* orthorhombic PdAg$_5$ in Immm: r²SCAN reflectance (450 nm) 56 %, reflectance (550 nm) 63 %, reflectance (633 nm) 69 %, reflectance (650 nm) 70 %
* monoclinic BeSb$_2$ in C2/c: r2SCAN+rVV10 hole mass (at 5° from the normal to the bc plane) 0.20 m_e, hole mass (along b) 0.21 m_e, hole mass (at 5° from c) 0.28 m_e
* monoclinic Rb$_2$Ca$_3$Br$_8$ in C2/m: r2SCAN+rVV10 bulk modulus 16 GPa
* tetragonal Sr$_5$Ag$_2$In in I4/mcm: r²SCAN formation energy -0.3 eV per atom